Computed values

compound	symmetry	functional	remark	result
Cu2Si2O7	R3, No. 146	r2SCAN+U	-	shear modulus 40 GPa; Young's modulus 104 GPa
AgMn4AsTe3(013) surface	Pmm2, No. 25	r2SCAN+rVV10	-	surface energy 0.48 J/m2
TlPr2MnTe5	C2/m, No. 12	r2SCAN	-	volume 36.7 Å³/atom
GeReSi17N30H11	P1, No. 1	r2SCAN	-	calculated least direct gap 1.11 eV
VRu2B	P2_1/c, No. 14	r2SCAN	-	energy of formation -0.37 eV/atom
FeMoCl6(11-21) surface	P-31m, No. 162	r2SCAN+U+rVV10	may be polar	surface energy 0.34 J/m2
W2N3	Cm	r2SCAN	-	density 12.52 g/cm³; cohesive energy 6.62 eV/atom; states at Fermi level 0.024 per eV per atom
Nb2VS9	P2_1/m, No. 11	r2SCAN+rVV10	-	net moment 0.01 μB/atom
Pd2AuGaO5	P2/m	r2SCAN	-	energy of formation -0.81 eV/atom
K5SiP3	P2_1/c, No. 14	LAK	-	calculated band gap 1.60 eV
V5Pd2Au4(107) surface	I4/mmm, No. 139	r2SCAN	-	work function 4.06 eV
Th2TeS	P6_3/mmc, No. 194	r2SCAN+rVV10	-	shear modulus 32 GPa; Young's modulus 86 GPa